Simulation summary

* Cs3LiTi7O16 in P1, hydrogen in an interstitial position, in the growth that favours it most: r²SCAN with HSE06 band edges energy of defect formation with the Fermi level at the gap centre -0.19 eV
* ordered Sn0.75Ge0.25O2 in Immm, hydrogen in an interstitial position, in the growth that favours it most: r²SCAN with HSE06 band edges energy of defect formation with the Fermi level at the gap centre -0.41 eV
* chalcopyrite BeGeP2, lithium incorporated on the beryllium sublattice, in the growth that favours it most: r²SCAN with HSE06 band edges energy of defect formation with the Fermi level at the gap centre 0.99 eV
* Zn2AlO2N in Cmc21, zinc vacancy, in equilibrium with the phases into which the crystal would decompose: r²SCAN with HSE06 band edges (remark: further charges may be stable) energy of defect formation with the Fermi level at the gap centre 4.30 eV
* InGeTe3 in P-31m, hydrogen in an interstitial position, in the growth that favours it most: r²SCAN+rVV10 with HSE06 band edges energy of defect formation with the Fermi level at the gap centre 1.31 eV
* Cu2Ga2TeS3 in C2, Mg on Cu's site, in the growth that favours it most: r²SCAN with HSE06 band edges (remark: further charges may be stable) energy of defect formation with the Fermi level at the gap centre 0.66 eV
* pretulite (ScPO4), samarium incorporated on the scandium sublattice, in the growth that favours it most: r²SCAN with HSE06 band edges energy of defect formation with the Fermi level at the gap centre 0.79 eV
* HgCd3Te4 in P-4m2, Cd on Hg's site, in the growth that favours it most: r²SCAN+rVV10 with HSE06 band edges energy of defect formation with the Fermi level at the gap centre -0.02 eV